{"compound": "Nb6MgO16", "space_group": "P1, #1", "system": "temperature: 300", "method": "Boltzmann equation in PET-MAD, on a structure that the potential relaxed and DFT didn't", "κ_C/(κ_P + κ_C) at 300 K (phonon BTE, ML potential) [%]": 27.65, "proportion of heat-carrying phonon scattering due to 4-phonon interactions at 300 K (Peierls-Boltzmann equation, machine-learning force field) [%]": 4.1, "mean free path above which phonons carry half of the heat at 300 K (Boltzmann transport, machine-learned potential) [nm]": 13.3, "a-axis lattice thermal conductivity at 300 K (BTE, machine-learned potential) [W/m-K]": 3.71, "MLIP-based phonon thermal conductivity in the b direction at 300 K from Boltzmann transport theory [W/m-K]": 4.00, "lattice thermal conductivity κ_L in the c direction at 300 K from the phonon BTE with a machine learning interatomic potential [W/m-K]": 3.17}
{"compound": "IrNb6Si", "space_group": "P-4m2, #115", "method": "DFT-r2SCAN", "V/N [Å³/atom]": 17}
{"compound": "Al5Sc3O12", "space_group": "Ia-3d, #230", "method": "DFT-r2SCAN", "formation energy per atom [eV atom⁻¹]": -3.5}
{"compound": "Ni2GaAl", "space_group": "P-6m2", "method": "DFT-r2SCAN", "net magnetic moment μ [Bohr magnetons per atom]": 0.0}
{"compound": "Si2TeS3", "space_group": "C2, #5", "method": "DFT-r2SCAN", "V/N [Å³/atom]": 26}
{"compound": "Mo2SiP", "space_group": "P-6m2, #187", "method": "DFT-r2SCAN", "ρ_calc [g cm⁻³]": 7.14, "formation energy with respect to competing phases [meV per atom]": 65, "atomization energy per atom [eV atom⁻¹]": 5.33, "DOS at the Fermi level [per eV per atom]": 0.47}
{"compound": "Zn2Mo3O8", "space_group": "P63mc", "method": "DFT-r2SCAN", "bulk modulus K [GPa]": 192}
{"compound": "Ti3Cu4O8", "space_group": "R-3m, #166", "method": "r²SCAN+U", "remark": "without LO-TO splitting", "highest phonon wavenumber at q = 0 (without LO–TO splitting) [cm^-1]": 745}
{"compound": "lead molybdate", "space_group": "I4_1/amd, #141", "method": "DFT-HSE06", "computed band gap [eV]": 4.2}
{"compound": "gallium selenide", "space_group": "I4/mcm, #140", "measured": "GaSe (phase not stated): formation enthalpy -161.2 kJ/mol", "method": "HSE06+D3", "formation energy per atom [eV atom⁻¹]": -0.5}
{"compound": "Sn2CuPt3Hf3NaSb2", "space_group": "R3m, #160", "system": "temperature: 300", "method": "Boltzmann equation in the hybrid HSE06", "direction-averaged lattice thermal conductivity κ_lat at 300 K from the HSE06 phonon BTE [W/m-K]": 5.75, "smallest eigenvalue of the HSE06 κ_l tensor at 300 K [W/m-K]": 2.48, "lattice thermal conductivity anisotropy κ_max/κ_min at 300 K (HSE06)": 3, "mode-averaged phonon linewidth normalized by frequency at 300 K with the HSE06 hybrid functional [%]": 0.6, "wave-like tunneling fraction of κ_L at 300 K from the Boltzmann transport equation with HSE06 [%]": 1.44}
{"compound": "RuVLiSi", "space_group": "P4/nmm, #129", "method": "DFT-HSE06", "computed band gap [eV]": 0.0}